First-principles data

Calculations on tetragonal bismuth cobaltite [No. 99] with r2SCAN+U fit to orders yield a spin-wave bandwidth from exchange constants fitted to magnetic orderings of 72 meV, a Weiss temperature θ from a fit to spin-configuration energies of -651 K and a spin-wave velocity v_sw from exchange constants fitted to different magnetic orders of 28.5 km/s.
With r2SCAN+U fit to orders, we obtain for CsFeF4 [P4/nmm] a spin-wave bandwidth from exchange constants fitted to magnetic orderings of 38 meV, a Weiss temperature θ from a fit to spin-configuration energies of -383 K, a spin-wave velocity v_sw from exchange constants fitted to different magnetic orders of 15.8 km/s and a mean-field Néel temperature T_N from energy mapping of 369 K. Measurements on CsFeF4 (α) find a Curie-Weiss temperature of -390 K (high-temperature fit).
Calculations on cobalt trifluoride [No. 15] with r2SCAN+U fit to orders yield a spin-wave bandwidth from exchange constants fitted to magnetic orderings of 68 meV, a Weiss temperature θ from a fit to spin-configuration energies of -563 K, a spin-wave velocity v_sw from exchange constants fitted to different magnetic orders of 22.7 km/s and a mean-field Néel temperature T_N from energy mapping of 525 K.
Calculations on CsCoF₄ [No. 127] with r2SCAN+U fit to orders yield a spin-wave bandwidth from exchange constants fitted to magnetic orderings of 53 meV, a Weiss temperature θ from a fit to spin-configuration energies of -421 K, a spin-wave velocity v_sw from exchange constants fitted to different magnetic orders of 21.7 km/s and a mean-field Néel temperature T_N from energy mapping of 407 K.
Calculations on TiVF₆ [No. 148] with r2SCAN+U fit to orders yield a spin-wave bandwidth from exchange constants fitted to magnetic orderings of 22 meV, a Weiss temperature θ from a fit to spin-configuration energies of 89 K and a spin stiffness D (fit to magnetic orderings) of 104 meV Å².
Calculations on manganese(II) chloride [No. 60] with r2SCAN+U+rVV10 fit to orders yield a spin-wave bandwidth from exchange constants fitted to magnetic orderings of 16 meV, a Weiss temperature θ from a fit to spin-configuration energies of -132 K and a spin-wave velocity v_sw from exchange constants fitted to different magnetic orders of 6.1 km/s. In experiments on MnCl2 (phase not stated), the Curie-Weiss temperature is -3.3 K (perpendicular component).
With r2SCAN+rVV10 fit to orders, we obtain for Cs2NiI4 [Cmcm] a spin-wave bandwidth from exchange constants fitted to magnetic orderings of 22 meV, a Weiss temperature θ from a fit to spin-configuration energies of -86 K and a spin-wave velocity v_sw from exchange constants fitted to different magnetic orders of 12.9 km/s.
With r2SCAN+U fit to orders, we obtain for Ac₂NiMnO₆ [No. 87] a spin-wave bandwidth from exchange constants fitted to magnetic orderings of 239 meV, a Weiss temperature θ from a fit to spin-configuration energies of 456 K and a spin stiffness D (fit to magnetic orderings) of 158 meV Å².
Calculations on RbPdCrF₆ [No. 216] with r2SCAN+U fit to orders yield a spin-wave bandwidth from exchange constants fitted to magnetic orderings of 112 meV, a Weiss temperature θ from a fit to spin-configuration energies of 206 K and a spin stiffness D (fit to magnetic orderings) of 90 meV Å².
With r2SCAN+U fit to orders, we obtain for vanadium dioxide(M1) [No. 14] a spin-wave bandwidth from exchange constants fitted to magnetic orderings of 259 meV, a Weiss temperature θ from a fit to spin-configuration energies of 295 K and a spin stiffness D (fit to magnetic orderings) of 278 meV Å². Experimentally, it has a Curie-Weiss temperature of -720 K.
Calculations on zircon-type yttrium chromate(V) with r2SCAN+U fit to orders yield a spin-wave bandwidth from exchange constants fitted to magnetic orderings of 59 meV, a Weiss temperature θ from a fit to spin-configuration energies of 60 K and a spin stiffness D (fit to magnetic orderings) of 89 meV Å².
With r2SCAN+U+rVV10 fit to orders, we obtain for beta-nickel hydroxide a spin-wave bandwidth from exchange constants fitted to magnetic orderings of 11 meV, a Weiss temperature θ from a fit to spin-configuration energies of 16 K and a spin-wave velocity v_sw from exchange constants fitted to different magnetic orders of 0.9 km/s. Experiment gives it a Curie-Weiss temperature of 36 K (Curie-Weiss fit 90-300 K).
With r2SCAN+U+rVV10 fit to orders, we obtain for alpha-VO(SO4) [P4/n] a spin-wave bandwidth from exchange constants fitted to magnetic orderings of 6 meV, a Weiss temperature θ from a fit to spin-configuration energies of 8 K and a spin stiffness D (fit to magnetic orderings) of 14 meV Å².
Calculations on BaCoO₂ [No. 152] with r2SCAN+U+rVV10 fit to orders yield a spin-wave bandwidth from exchange constants fitted to magnetic orderings of 50 meV, a Weiss temperature θ from a fit to spin-configuration energies of -313 K and a spin-wave velocity v_sw from exchange constants fitted to different magnetic orders of 16.7 km/s.
With r2SCAN+U fit to orders, we obtain for NiCoF6 [R-3] a spin-wave bandwidth from exchange constants fitted to magnetic orderings of 90 meV and a Weiss temperature θ from a fit to spin-configuration energies of 149 K.
With r2SCAN+U fit to orders, we obtain for layered perovskite potassium tetrafluoronickelate(II) a spin-wave bandwidth from exchange constants fitted to magnetic orderings of 49 meV, a Weiss temperature θ from a fit to spin-configuration energies of -199 K, a spin-wave velocity v_sw from exchange constants fitted to different magnetic orders of 21.3 km/s and a mean-field Néel temperature T_N from energy mapping of 192 K.